{"formula": "Sc3MgIn2(310) surface", "sg": "C2/m", "case": "top layer Sc3MgIn2, then Sc3MgIn2", "xc": "r2SCAN", "outer atoms move out from slab middle (Mg) [Å]": 0.09}
{"formula": "YbRh2Ge2", "sg": "I4/mmm", "case": "(001) surface, ending in half a plane of Yb over Ge", "xc": "r2SCAN", "outer atoms move out from slab middle (Yb) [Å]": -0.45}
{"formula": "Li2CaGeO4(101) surface", "sg": "I-42m", "case": "top layer a half layer of Ca, then O", "xc": "r2SCAN", "outer atoms move out from slab middle (Ca) [Å]": -0.32}
{"formula": "Ca2YIrO6(010) surface", "sg": "P2_1/c", "case": "top layer O, then O and Ca", "xc": "r2SCAN", "outer atoms move out from slab middle (O) [Å]": -0.36}
{"formula": "VH2", "sg": "I4/mmm", "case": "(101) surface, ending in H over V", "xc": "r2SCAN", "outer atoms move out from slab middle (H) [Å]": 0.28}
{"formula": "CdCl2-type NiI2", "sg": "R-3m", "case": "(10-11) surface, ending in I over Ni", "xc": "r2SCAN+U+rVV10", "outer atoms move out from slab middle (I) [Å]": 0.18}
{"formula": "Y12Ni6Sn", "sg": "Im-3", "case": "(211) surface, ending in Y over half a plane of Y and Ni", "xc": "r2SCAN", "outer atoms move out from slab middle (Y) [Å]": -0.16}
{"formula": "MgZrO3(11-20) surface", "sg": "R3c", "case": "top layer a half layer of O, then O, a half layer of O and Mg2Zr2", "xc": "r2SCAN", "outer atoms move out from slab middle (O) [Å]": -0.98}
{"formula": "Ba5Bi3O", "sg": "I4/mcm", "case": "(101) surface, ending in half a plane of Ba over Bi, pattern: 1 of 2 that end so", "xc": "r2SCAN+rVV10", "outer atoms move out from slab middle (Ba) [Å]": -0.35}
{"formula": "chalcostibite CuSbS2", "sg": "Pnma", "case": "(001) surface, ending in CuS over S", "xc": "r2SCAN+rVV10", "outer atoms move out from slab middle (Cu) [Å]": -0.44, "outer atoms move out from slab middle (S) [Å]": 0.12}
{"formula": "AuCu3-type YbSn3(110) surface", "case": "top layer a half layer of Sn, then YbSn", "xc": "r2SCAN", "outer atoms move out from slab middle (Sn) [Å]": -0.23}
{"formula": "GdB3O6", "sg": "C2/c", "case": "(11-1) surface, ending in B (out of BO) over half a plane of O, B, O (out of BO) and O", "xc": "r2SCAN", "outer atoms move out from slab middle (B) [Å]": -0.57}
{"formula": "orthorhombic CuSe(010) surface", "case": "top layer Cu, then a half layer of Se, 2 Cu and 2 Se", "xc": "r2SCAN", "outer atoms move out from slab middle (Cu) [Å]": -1.96}
{"formula": "TaNi3Pt4", "sg": "I4/mmm", "case": "(101) surface, ending in half a plane of Ni over Pt, Ni, Pt and Ta", "xc": "r2SCAN", "outer atoms move out from slab middle (Ni) [Å]": -0.24}
{"formula": "Rh2CoSn", "sg": "I4/mmm", "case": "(101) surface, ending in half a plane of Sn over Rh", "xc": "r2SCAN", "outer atoms move out from slab middle (Sn) [Å]": -0.07}
{"formula": "olivine-type Mg2SiS4(121) surface", "case": "top layer S, then 2 S", "xc": "r2SCAN", "outer atoms move out from slab middle (S) [Å]": -0.11}
{"formula": "hexagonal perovskite Ba5Nb4O15(10-10) surface", "case": "top layer a half layer of O, then Ba2NbO2", "xc": "r2SCAN", "outer atoms move out from slab middle (O) [Å]": 0.37}
{"formula": "Ga2VO4", "sg": "Imma", "case": "(011) surface, ending in half a plane of Ga over Ga and O", "xc": "r2SCAN", "outer atoms move out from slab middle (Ga) [Å]": 0.30}
{"formula": "Mg2Ni3Ga(0001) surface", "sg": "R-3m", "case": "top layer a half layer of Ga, then Mg", "xc": "r2SCAN", "outer atoms move out from slab middle (Ga) [Å]": -0.05}
{"formula": "CuAu-ordered InAlAs2", "sg": "P-4m2", "case": "(001) surface, ending in half a plane of In over As", "xc": "r2SCAN+rVV10", "outer atoms move out from slab middle (In) [Å]": -1.18}
{"formula": "orthorhombic BiF3(001) surface", "case": "top layer F (out of 3 F), then 2 F (out of 3 F) and Bi", "xc": "r2SCAN", "outer atoms move out from slab middle (F) [Å]": 0.08}
{"formula": "K2AgTaS4(001) surface", "sg": "Fddd", "case": "top layer K, then 2 S", "xc": "r2SCAN+rVV10", "outer atoms move out from slab middle (K) [Å]": -0.14}
{"formula": "Mg6Pd(001) surface", "sg": "Cmcm", "case": "top layer a half layer of Mg, then Mg", "xc": "r2SCAN", "outer atoms move out from slab middle (Mg) [Å]": -0.17}
{"formula": "NaSr3SbO6(10-11) surface", "sg": "R-3c", "case": "top layer a half layer of NaSr, then O", "xc": "r2SCAN", "outer atoms move out from slab middle (Na) [Å]": -0.02, "outer atoms move out from slab middle (Sr) [Å]": 0.04}